First-principles data

DFT-HSE06 run on O_i at the SiO2/Al0.25Ga0.75N interface for both polarities of Al0.25Ga0.75N, 0.4 Å into the amorphous SiO2 from interface 2, the N face, (000-1), of Al0.25Ga0.75N against SiO2, bonded to 1 N + 1 Si at charge +1, bonded to 1 Al + 1 Ga + 1 Si at charge -2 (remark: one site in one model; includes a wider rearrangement of the stack; this method missed its lab check; includes rebonding) finished: ET,vert(+1→0) − EV(Al0.25Ga0.75N) = 2.32 eV, Franck-Condon shift in the final state of the +1 → 0 charge transition = 1.53 eV, ΔQ between the relaxed geometries of charge states +1 and 0 = 26.3 amu^½ Å